Computed values

With r²SCAN, we obtain for SnV₇ (#139) a bulk modulus K of 146 GPa.
With HSE06, we obtain for sulvanite Cu₃S₄Ta a net magnetic moment μ of 0.00 Bohr magnetons per atom.
With r²SCAN, we obtain for a dilute Ag impurity in HfN₃Zr₂ (#164) a dissolution energy of silver of 1.77 eV, a heat of solution of silver at its solubility limit of 1.77 eV and a misfit volume of Ag of 3.4 Å³.
Calculations on ordered VW₀.₅Mo₀.₅(110) surface (#225) with r²SCAN yield a vacuum work function of 4.78 eV.
Calculations on Y3Ni2Ga9 (Immm) with r²SCAN yield a cell volume per atom of 17.4 Å3/atom.
Calculations on Pt₂SrZn₉(110) surface (#141) with the study of adsorption in HSE06+D4 (starting from r2SCAN's structures) yield an E_ads of OH (HSE06+D4) of -1.23 eV, an E_ads(Cl) from HSE06+D4 of -2.05 eV and a difference in adsorption energies (Cl minus OH) at the HSE06-D4 level of -0.82 eV.
Calculations on Ga₁₅Ge₄RhSb₈Te₄ (#8) with r2SCAN+rVV10 yield a ΔHf of -0.18 eV/atom.
With DD-r2SCANH with spin-orbit coupling, we obtain for orthorhombic AgInS₂ an Eg^dir − Eg (DD-r2SCANH) of 0.00 eV.
Calculations on La2Ni9Sb (Cmmm) with r²SCAN (remark: the magnetic order is undecided) yield a net magnetic moment μ of 0.09 Bohr magnetons per atom.
Calculations on Sb₂SnTe₄ (#166) with r2SCAN+rVV10 yield a calculated smallest direct gap of 0.35 eV and a calculated SOC-corrected band gap of 0.00 eV.
Calculations on Y2Ag3Cd3 (R3m) with r2SCAN+rVV10 yield a cell volume per atom of 20.9 Å3/atom.
With r2SCAN+rVV10, we obtain for Bi₂FeO₆ (#150) a mass density of 8.23 g cm⁻³ and a cohesive energy per atom of 4.27 eV/atom.
Calculations on LiMg₆O₈Sc (#225) with r²SCAN yield a mass density of 3.56 g cm⁻³, a decomposition energy (negative if stable) of 27 meV per atom and a cohesive energy per atom of 5.43 eV/atom.
Calculations on As₂₃Cu₄₄Sr₇ (#225) with r²SCAN yield a mass density of 7.37 g cm⁻³, a decomposition energy (negative if stable) of 7 meV per atom, a cohesive energy per atom of 3.66 eV/atom and a density of states at the Fermi level of 0.34 per eV per atom.
Calculations on Ho₂InNi(010) surface (#63) (slab: large) with RPBE yield a ΔE_H (RPBE) of -0.668 eV, a CO adsorption energy using the revised PBE functional of Hammer, Hansen and Nørskov of -1.72 eV and a RPBE adsorption energy difference ΔE_H − ΔE_CO of 1.05 eV.
With r2SCAN+U, we obtain for CaMg₇Ni₁₆O₃₂ (#121) a G of 56 GPa and a Young modulus of 151 GPa.
Calculations on AlCaF₅ (#14) with DD-r2SCANH yield a calculated bandgap of 13.72 eV.
With r2SCAN+rVV10, we obtain for the (111) surface of Hf2N (Pnnm) a surface energy per unit area of 2.47 J/m2.
With the study of doping limits (r2SCAN, against HSE06's band edges), we obtain for O₇Sn₂Tb₂ (#227) an n-type doping limit below the conduction band minimum of 0.30 eV and a p-type doping limit above the VBM of 1.04 eV.
Calculations on a (001)-oriented surface of realgar (As₄S₄) (#14) with r2SCAN+rVV10 yield a surface energy per unit area of 0.24 J/m2.
Calculations on NiRh₂ (#71) with r²SCAN yield a maximum local magnetic moment of 0.82 μ_B, a net magnetization of 0.51 T, an absolute spin polarisation at the Fermi level of 21 % and an energy of the lowest non-ferromagnetic order relative to the ferromagnetic state of 6 meV per magnetic atom.
Calculations on the (100) surface of brezinaite (Cr3S4) (C2/m) with r²SCAN yield a surface energy per unit area of 0.55 J/m2.
With HSE06, we obtain for Ba5Ta4O15 (P-3m1) a ΔHf of -3.12 eV/atom.
With r²SCAN, we obtain for Al₁₁BiN₂₄Sc₁₂(111̄) surface (#6) a surface energy per unit area of 1.57 J/m2.
Calculations on Cu6SnO8 (Fm-3m) with r²SCAN yield a maximum local magnetic moment of 0.56 μ_B, a net magnetization of 0.00 T and an energy of the lowest non-ferromagnetic order relative to the ferromagnetic state of -73 meV per magnetic atom.
Calculations on Ag₂BInS₄(101) surface (#82) with r²SCAN yield a surface energy per unit area of 0.31 J/m2.
Calculations on Pt on Si's site in 2H-SiC (P63mc) with the study of a defect (r2SCAN, against HSE06's band edges) yield a defect formation energy E_f (EF at midgap, most favorable chemical potentials) of 5.75 eV.
Calculations on Bi₂SrTe₄ (#62) with r²SCAN yield a net magnetic moment μ of 0.00 Bohr magnetons per atom.
Calculations on Pb7CdZr4Ti4O24 (Fmm2) with r2SCANh yield a ΔHf of -2.60 eV/atom.
Calculations on MoO₆Sc₃ (#148) with TASK yield a TASK-calculated energy separation between the lowest direct gap and the fundamental gap of 0.03 eV.
With r2SCAN+rVV10, we obtain for a neutral missing Cd atom in AgAlCdTe₃ (#8) (in the cadmium-rich limit) an energy of formation of 1.46 eV.
Calculations on O₅Ra₂Y₂ (#55) with r²SCAN yield a bulk modulus K of 87 GPa.